DFT results

We ran DFT-PBEsol on tetragonal Y2BiO2 (I4/mmm, tetragonal) (at p = 7.5 GPa) and found that its mean density of states in a window of roughly ±0.2 eV centred on E_F is 0.116 states/eV per atom. When tetragonal CaPdCuGa2 (I-4m2, tetragonal) (at p = 10 GPa) is calculated with DFT-r2SCAN, the relative volume variation is -10.36 %. When cubic BaTiO3 is calculated with DFT-PBEsol, the ΔE_f is -3.18 eV per atom. As measured, BaTiO3 (P4mm) has a formation enthalpy of -397.6 kcal/mol (298 K). We ran DFT-r2SCAN on orthorhombic LaMg5Ga2 (Immm, orthorhombic) and found that its mean density of states in a window of roughly ±0.2 eV centred on E_F is 0.362 states/eV per atom. We ran vdW-DF2 on orthorhombic Sn3HfO8 (C222, orthorhombic) and found that its V/N is 15.4 Å^3/atom. When TaW2Se4Te2 (P3m1) is calculated with rVV10, the mean density of states in a window of roughly ±0.2 eV centred on E_F is 0.548 states/eV per atom. When monoclinic MnRh2TeO8 (P2/m, monoclinic) is calculated with DFT-HSE06, the largest local spin magnetic moment μ_spin is 3.043 Bohr magnetons. We ran DFT-r2SCAN on hexagonal Ga4SiC4 (P63mc, hexagonal) ((0001) biaxial strain, ε = +1.5%) and found that its electron effective mass is 0.27 m_e. We ran r²SCAN+rVV10 on Fe2Te (Cmcm) (on the lattice of Ni2Te) and found that its total magnetic moment per atom is 1.81 μ_B/atom. We ran r²SCAN+D3(BJ) on monoclinic O2BrF (Cc, monoclinic) (at p = 1 GPa) and found that its V/N is 15.0 Å^3/atom. We ran DFT-r2SCAN on orthorhombic Ni3GeS4 (Pmm2, orthorhombic) and found that its V/N is 16.6 Å^3/atom. We ran DFT-PBEsol on tetragonal AuNiSn4 (I-4m2, tetragonal) and found that its theoretical band-gap energy is 0.00 eV. We ran r²SCAN+rVV10 on rhombohedral LaYScAlO6 (R3, rhombohedral) ([11-20] axis strained by -1.5%, remaining dimensions unchanged) and found that its theoretical band-gap energy is 4.87 eV. We ran DFT-r2SCAN on tetragonal Fe2Ru9Zn (P4/mmm, tetragonal) (remark: doubtful) and found that its total magnetic moment per atom is 0.13 μ_B/atom. When cubic LuCu6O8 (Fm-3m, cubic) is calculated with optB86b-vdW (remark: doubtful: it includes the strain energy of another functional's geometry), the ΔE_f is -1.22 eV per atom. We ran optPBE-vdW on monoclinic Mg3Y2Lu2Co2 (C2/m, monoclinic) (C2/m ordering, 75% unlike pairs) (remark: doubtful: it includes the strain energy of another functional's geometry) and found that its ΔE_f is -0.18 eV per atom. We ran DFT-r2SCAN on trigonal Hg5CdS3Se3 (P3m1, trigonal) and found that its ρ is 7.211 g/cc, its avg. NN distance r_NN is 2.602 Å, its unit cell dimension a is 4.283 Å, its lattice constant c is 21.00 Å and its avg. NN distance at the Cd site (4 neighbors) is 2.619 Å. We ran N12 on hexagonal Sn6PdSe2 (P-62m, hexagonal) and found that its mean density of states in a window of roughly ±0.2 eV centred on E_F is 0.448 states/eV per atom. We ran r²SCAN+rVV10 on orthorhombic Mo2VReTe8 (Imm2, orthorhombic) ((010) biaxial strain, ε = +1%) and found that its electron effective mass is 1.22 m_e. We ran DFT-r2SCAN on tetragonal WMo4Al3 (I4/mcm, tetragonal) (same cell size and shape as WMo4Si3) and found that its avg. NN distance r_NN is 2.511 Å and its avg. NN distance at the Al site (10 neighbors) is 2.647 Å. We ran DFT-HSE06 on tetragonal Rh2CoAl4 (P4/mmm, tetragonal) and found that its V/N is 13.9 Å^3/atom. We ran MACE-MPA-0 (machine-learned potential) on trigonal Cs2NaVI6 (P-3m1, trigonal) and found that its frequency of the lowest Γ-point optical mode (negative values denote imaginary frequencies) is 22.62 cm⁻¹. We ran DFT-HSE06 on rhombohedral AuSbO2 (R-3m, rhombohedral) and found that its mean density of states in a window of roughly ±0.2 eV centred on E_F is 0.606 states/eV per atom and its ⟨v_F⟩ is 4.772 10⁵ m/s. When monoclinic InGa2AlSb4 (C2, monoclinic) is calculated with DFT-PBEsol, the V/N is 30.1 Å^3/atom.